DFT results

* strontium uranate (R-3m, #166), point defect S_O (10-fold site), 6.25% S-doped: GGA-PBEsol computed widest gap in the density of states around E_F 1.711 eV, computed occupied-unoccupied gap 1.711 eV
* CaZn2GaAl (100) (Imm2, #44), 8.1 Å thick: vdW-DF-cx (remark: doubtful) N(E) within ~0.2 eV of E_F 0.375 states/eV per atom
* BaCa4Zn (110) (P4/mmm, #123), 5.4 Å thick: HSE work function φ 2.61 eV
* W2SnS5Te (Cm): r²SCAN average electron effective mass 1.29 m0
* ferrous pyrophosphate, (010) slab, slab thickness of about 12 Å: HISS net magnetic moment μ 0.73 μB per atom
* CaPt2Ga2 (I4/mmm, #139): r²SCAN computed band gap E_g 0.00 eV
* V3WIr4 (Imm2, #44): r²SCAN enthalpy of formation -0.49 eV atom⁻¹
* Mg2PtSn (110) (P4/mmm, #123), 6.6 Å thick: MACE-MPA-0 (machine-learned potential) surface energy γ 0.77 J/m²